First-principles data

third transition state in the aqueous cleavage of the Ge-Ge bond of Ge(GeH3)2(OH)-GeH3 (a cluster model of germanium) by OH⁻, 3 further explicit waters, etchant at 1 mol/L, associative path; at this point: H transfer; ωB97M-V/SMD//B3LYP-D4; intrinsic atomic orbital charge on the central Ge: 0.90 e; intrinsic atomic orbital charge on the leaving Ge: -0.05 e
mono-H-terminated Si(100)-(2×1) (one H bonded to each dimer atom), etch step (*Si)2(*SiH)SiF + HF(g) + HF(g) → (*Si)2SiF2 + *SiH2 + HF(g) (HF breaking the Si-Si dimer bond, with a second HF as the proton's relay), surface unit cell of 1.18 nm²; ωB97M-V//r2SCAN+rVV10 (remark: r2SCAN+rVV10 missed its lab check on barriers; other bonds change too); reverse barrier (from the adsorbed products): 0.90 eV